Calculated properties

compound  space group  functional  κL (Slack, 300 K) [W/m-K]
K2GeSe3  P-1  Slack's formula on r²SCAN's elastic constants  0.52